ωB97M-V//ωB97X-D3(BJ) predicts that gaseous ScH(OiPr)2 (name: hydridodiisopropoxoscandium) has a H(1s) character of the hole left by vertical ionisation of 66 %, a Sc(4s) character of the hole left by vertical ionisation of 11 %, an O(2p) character of the hole left by vertical ionisation of 10 %, a Sc(3d) character of the hole left by vertical ionisation of 6 %, a fraction of the vertically ionized orbital outside the occupied free-atom shells of 4 % and a root-mean-square radius of the orbital emptied on vertical ionisation of 1.6 Å.